DFT results

bare GaN (10-10) substrate, surface Ga atom (bonded to 3 N, and to F of the adsorbate; 0.1 Å below the adsorbate-free surface's top heavy atom) beside intact adsorbed MoF6, 1.01 nm⁻² coverage | PBEsol ΔSCF on r2SCAN+rVV10 geometries (remark: its lab check passed, but had no case like this; its calibration, in a metal, may not carry over) | core-level Ga 2p3/2 binding energy (from the vacuum level of the adsorbate-free surface, calibrated to one measured line) 1121.91 eV